DFT results

When gaseous RhF(OH) (name: fluoro(hydroxo)rhodium) is calculated with ωB97X-D3(BJ), the distance between Rh and F is 1.863 Å, the distance between Rh and O is 1.860 Å and the angle subtended at Rh by F and O is 178 degrees.